DFT-LDA run on ZrVP (001) surface (Pnma, orthorhombic), 3.9 Å film finished: N(E) within ~0.2 eV of EF = 1.071 states/eV per atom
DFT (PBE) run on fcc technetium (001) surface, 15.5 Å film finished: N(E) within ~0.2 eV of EF = 1.161 states/eV per atom
DFT (PBE) run on FePt₂Ni (110) surface (Pmmm, orthorhombic), 8.6 Å film finished: N(E) within ~0.2 eV of EF = 1.060 states/eV per atom, DOS spin polarization near EF = -52.52 %, maximum atom-resolved spin moment = 3.158 μ_B
DFT (PBE) run on NbMo₅ (100) surface (P2/m, monoclinic), 5.5 Å film finished: N(E) within ~0.2 eV of EF = 1.211 states/eV per atom
DFT-LDA run on MoAlB MAB phase (001) surface, 7.7 Å film finished: N(E) within ~0.2 eV of EF = 0.506 states/eV per atom
BLYP run on HfZrVN3 (P3m1), (11-20) surface, 9.5 Å film (remark: doubtful) finished: N(E) within ~0.2 eV of EF = 0.459 states/eV per atom
r2SCAN+rVV10 run on Pd₂BiSb (P6̄m2, hexagonal) finished: N(E) within ~0.2 eV of EF = 0.466 states/eV per atom, mean Fermi velocity ⟨vF⟩ = 8.159 10⁵ m/s
DFT (PBEsol) run on VPtNi (Imm2), (100) surface, 4.0 Å film finished: N(E) within ~0.2 eV of EF = 1.503 states/eV per atom
DFT-LDA run on AuCuSnBi (112̄0) surface (P3m1, trigonal), 4.4 Å film finished: N(E) within ~0.2 eV of EF = 0.350 states/eV per atom
DFT (PBEsol) run on B2 LaHg (110) surface, 11.1 Å film finished: N(E) within ~0.2 eV of EF = 1.102 states/eV per atom
r2SCAN meta-GGA run on B19 WIr (100) surface, 6.7 Å film finished: N(E) within ~0.2 eV of EF = 0.905 states/eV per atom
DFT-LDA run on ordered W₀.₅Mo₀.₅Ge, (10-10) film, about 8 Å thick finished: N(E) within ~0.2 eV of EF = 0.717 states/eV per atom
r2SCAN meta-GGA run on Ti₃MoN₂ (010) surface (Imm2, orthorhombic), 6.2 Å film finished: N(E) within ~0.2 eV of EF = 0.825 states/eV per atom
r2SCAN meta-GGA run on Hf₂TiC₃ (001) surface (Immm, orthorhombic), 9.6 Å film finished: N(E) within ~0.2 eV of EF = 0.205 states/eV per atom
PBE+D3(BJ) run on 2H-tantalum(IV) sulfide, sheet, 5 layers finished: N(E) within ~0.2 eV of EF = 0.734 states/eV per atom
DFT (PBE) run on CaLi₂, (10-10) film, about 11 Å thick, with Sr for the outermost Ca finished: N(E) within ~0.2 eV of EF = 0.723 states/eV per atom
DFT (PBE) run on ordered Sn₀.₅Ge₀.₅ (001) surface (Pmma, orthorhombic), 18.8 Å film, hydrogen-capped (remark: doubtful) finished: N(E) within ~0.2 eV of EF = 0.056 states/eV per atom
r2SCAN meta-GGA run on NiSi₂ (nickel disilicide) (I4/mcm, tetragonal) finished: N(E) within ~0.2 eV of EF = 0.251 states/eV per atom
DFT (PBE) run on NiAl₄ (001) surface (I4/m, tetragonal), 9.7 Å film finished: N(E) within ~0.2 eV of EF = 0.327 states/eV per atom
DFT (PBEsol) run on CoNiSi₄ (110) surface (C2/m, monoclinic), 10.8 Å film finished: N(E) within ~0.2 eV of EF = 0.418 states/eV per atom
r2SCAN meta-GGA run on YNiAl (101̄0) surface (P6̄2m, hexagonal), 18.1 Å film finished: N(E) within ~0.2 eV of EF = 0.767 states/eV per atom
DFT (PBEsol) run on MnRuP₂ (100) surface (Pmn2₁, orthorhombic), 8.9 Å film (remark: doubtful) finished: N(E) within ~0.2 eV of EF = 0.943 states/eV per atom
DFT-LDA run on trigonal iron thiogallate, sheet, 1 layer finished: N(E) within ~0.2 eV of EF = 0.667 states/eV per atom, DOS spin polarization near EF = -47.51 %, maximum atom-resolved spin moment = 3.067 μ_B
PBE+D3(BJ) run on Au (Fm-3m), (111) surface, 18.8 Å film finished: N(E) within ~0.2 eV of EF = 0.290 states/eV per atom
DFT (PBE) run on TiIrO₄, (100) film, about 10 Å thick ({110} on the underlying tetragonal axes) finished: N(E) within ~0.2 eV of EF = 0.612 states/eV per atom
DFT-LDA run on HfNbO₄ (001) surface (P2₁/c, monoclinic), 8.0 Å film finished: N(E) within ~0.2 eV of EF = 0.643 states/eV per atom
r2SCAN meta-GGA run on MgHg2, (001) film, about 14 Å thick (on the ordered crystal's own axes), with Cd for the outermost Hg finished: N(E) within ~0.2 eV of EF = 0.366 states/eV per atom
PBE+D4 run on dhcp copper finished: N(E) within ~0.2 eV of EF = 0.313 states/eV per atom, mean Fermi velocity ⟨vF⟩ = 9.823 10⁵ m/s
revPBE run on Li₄RhH₄ (I4/m, tetragonal) finished: N(E) within ~0.2 eV of EF = 0.134 states/eV per atom
DFT (PBEsol) run on LaCu₂In (110) surface (Fm3̄m, cubic), 4.8 Å film finished: N(E) within ~0.2 eV of EF = 0.661 states/eV per atom
DFT (PBEsol) run on Fe₂PtNi (110) surface (Pmmm, orthorhombic), 6.4 Å film finished: N(E) within ~0.2 eV of EF = 0.898 states/eV per atom, DOS spin polarization near EF = -60.48 %, maximum atom-resolved spin moment = 2.835 μ_B
DFT (PBEsol) run on Th₂Al, (101) film, about 9 Å thick finished: N(E) within ~0.2 eV of EF = 1.205 states/eV per atom